crystal, symmetry, theory, result
Sr2MgPd4Sn3, P-4m2, DFT (r2SCAN), ratio of bulk to shear moduli (K/G) 6.76; transverse speed of sound 1.27 km s⁻¹; mean sound speed 1.44 km s⁻¹; Θ_D 151 K
CoP2O7, P21, r²SCAN+U, "ratio of bulk to shear moduli (K/G) 1.57; v_l 6.72 km s⁻¹; transverse speed of sound 3.94 km s⁻¹; mean sound speed 4.37 km s⁻¹; Θ_D 576 K; κ_L,min 1.6 W m⁻¹ K⁻¹"
V5Cr3, P4/mmm, DFT (r2SCAN), ratio of bulk to shear moduli (K/G) 2.67
Ca2Ga3PdZn4, P-4m2, DFT (r2SCAN), ratio of bulk to shear moduli (K/G) 3.54
V7Co, I4/mmm, DFT (r2SCAN), ratio of bulk to shear moduli (K/G) 3.19